Computed values

SiCl<sub>2</sub>* → SiCl* + Cl* on Rh(100) was studied in rev-vdW-DF2 (remark: the saddle is mainly another motion than the bond's breaking), where its Si-Cl distance in the transition state (breaking bond) equals 2.31 Å, its magnitude of the transition state's imaginary frequency (rigid slab) equals 54 cm-1, its net Bader charge on the adsorbate in the transition state equals 0.27 e and its zero-point correction to the forward barrier equals -0.01 eV.
Within rev-vdW-DF2, the decomposition step of surface-bound cyclic C(CH<sub>2</sub>CH<sub>3</sub>)(SiCl<sub>2</sub>)CHCHCHCH to cyclic C(CH<sub>2</sub>CH<sub>3</sub>)(SiCl)CHCHCHCH plus adsorbed Cl on Co/Si-terminated CoSi<sub>2</sub>(110) is found to have a Si-Cl distance in the transition state (breaking bond) of 2.89 Å, a magnitude of the transition state's imaginary frequency (rigid slab) of 59 cm-1, a net Bader charge on the adsorbate in the transition state of -1.41 e and a zero-point correction to the forward barrier of -0.03 eV.
Within rev-vdW-DF2, the reaction SiH2Cl2* → SiH2Cl* + Cl* on Si-terminated tetragonal WSi2(112) precovered with 14.5 Si per nm² (1.24 nm² cell) (remark: the surface itself rearranges; the layer rearranges into a lower form than its reference; the search may have missed a lower arrangement of the layer) is found to have a Si-Cl distance in the transition state (breaking bond) of 2.21 Å, a magnitude of the transition state's imaginary frequency (rigid slab) of 79 cm-1, a net Bader charge on the adsorbate in the transition state of -0.30 e and a zero-point correction to the forward barrier of -0.02 eV.
the elementary step SiClOCH<sub>3</sub>* → SiOCH<sub>3</sub>* + Cl* on the Si-terminated (210) surface of HfSi (cell with b < c < a) was studied in rev-vdW-DF2, where its Si-Cl distance in the transition state (breaking bond) equals 2.68 Å, its magnitude of the transition state's imaginary frequency (rigid slab) equals 71 cm-1, its net Bader charge on the adsorbate in the transition state equals -0.80 e and its zero-point correction to the forward barrier equals -0.02 eV.